At the r2SCAN level, W on Al's site in CuAl2 (I4/mcm) (θ phase structure, 96-site supercell) shows a shortest W-Al interatomic distance of 2.56 Å, a displacement of W from the ideal lattice site of 0.30 Å, a number of nearest neighbors of the W atom of 11, a V_rel of -2.4 Å3, a minimum eigenvalue of the force-dipole tensor of -2.2 eV and an intermediate principal value of the double-force tensor of -1.7 eV.